With DFT-r2SCAN, we obtain for Ir<sub>6</sub>SrGe<sub>3</sub>Si (P-6m2) a mean Bader basin volume (Sr) of 15.7 Å³, a mean Bader basin volume (Ir) of 18.3 Å³, a mean Bader basin volume (Ge) of 13.1 Å³ and a mean Bader basin volume (Si) of 7.2 Å³. Calculations on NbK<sub>5</sub>O<sub>5</sub> (C2/c) with r²SCAN shifted to the HSE06 gap yield a refractive index at long wavelengths of 1.73, an electronic permittivity of 3.00, a refractive index at 589 nm of 1.76, a birefringence at long wavelengths of 0.036, a birefringence at 589 nm of 0.045 and a Abbe number of 31. Calculations on C<sub>6</sub>H<sub>20</sub>N<sub>4</sub>Si (P-1) with r²SCAN+rVV10 yield a distance to the next valence band of 0.15 eV. Calculations on AlSbO<sub>4</sub> (Pnc2) with DFT-r2SCAN yield a mean Bader charge (Al) of 2.60 e, a mean Bader charge (Sb) of 3.13 e and a mean Bader charge (O) of -1.43 e.